Computed values

bare NiSi(010), in the setting Pnma, whose b is the shortest axis, surface Ni atom (bonded to 4 Si, and to F of the adsorbate; 0.1 Å above the adsorbate-free surface's top heavy atom) beside intact adsorbed MoF6, coverage 0.89 per nm² by RPBE ΔSCF on r²SCAN+rVV10 geometries (remark: its lab check passed, but had no case like this; the thin slab distorts; the surface is metastable, as it has a lower form; partly dissociated, with a bond stretched by over 18%; at best metastable, as a reacted form is lower) -> Ni 2p3/2 chemical shift referenced to the substrate's own Ni 2p3/2 line -0.96 eV